{"formula": "an O vacancy with added H near the interface of SiO2 on the polar faces of 4H-SiC (model 3)", "case": "0.8 Å into the amorphous SiO2 from interface 1, the Si face, (0001), of 4H-SiC against SiO2", "xc": "HISS", "remark": "one site in one model; not checked against measurements", "E_bind of H (isolated-atom reference, positive = stable against loss of the atom), same charge +1 with and without the atom [eV]": 4.41, "energy required to remove the bound H as a free atom when the Fermi level lies at the 4H-SiC valence band maximum (VBM) [eV]": 3.49, "H binding energy relative to the gas-phase atom (positive when bound, EF midway between the VBM and CBM of 4H-SiC) [eV]": 1.72}